Computed values

cluster of 2 Ir atoms on the 2×1-reconstructed Si(100) surface with one H adsorbed on each dimer atom, lowest energy found, reactions with the surface allowed | r²SCAN+rVV10 (remark: an atom lies within the surface; the lowest form lies wholly beneath the top layer; it reacts with the surface, and a lower structure may well be missing) | shortest Ir-Ir distance in the cluster: 3.22 Å | closest contact with a surface Si atom: 2.27 Å | net Bader charge of the cluster: -2.86 e | adhesion energy relative to the free cluster frozen in its supported geometry (positive = bound): 10.64 eV